Simulation summary

crystal & space group & case & functional & result \\
\hline
AgC$_{2}$N$_{3}$ & Pnma & -1% [001] uniaxial strain & r2SCAN & longest C bond length in the first coordination shell 1.288 Å; strain averaged over the two transverse directions 0.374 % \\
Sn3Si6C & Imm2 & +1% biaxial strain in the (001) plane & PBEsol & longest C bond length in the first coordination shell 2.302 Å; out-of-plane strain normal to (001) -0.873 % \\
Mg2C3 & C2/m & +3% biaxial strain in the (100) plane & HSE06 & longest C bond length in the first coordination shell 1.321 Å; out-of-plane strain normal to (100) -2.877 % \\
SiCN$_{2}$ & Pmn2$_{1}$ & +1% (001) biaxial strain & r2SCAN & longest C bond length in the first coordination shell 1.569 Å; out-of-plane strain normal to (001) -0.769 % \\
PbSi3CGe3 & Pmm2 & - & r2SCAN & longest C bond length in the first coordination shell 1.899 Å \\
TiSi$_{3}$C$_{4}$ & Amm2 & +1% (001) biaxial strain & r2SCAN & longest C bond length in the first coordination shell 2.022 Å; out-of-plane strain normal to (001) -0.865 % \\
Sn$_{2}$Ge$_{4}$SiC & Fmm2 & +0.8% [001] uniaxial strain & r2SCAN & longest C bond length in the first coordination shell 2.234 Å; strain averaged over the two transverse directions -0.221 % \\
MgB$_{2}$C$_{2}$ & Pnnm & - & r2SCAN & longest C bond length in the first coordination shell 1.589 Å \\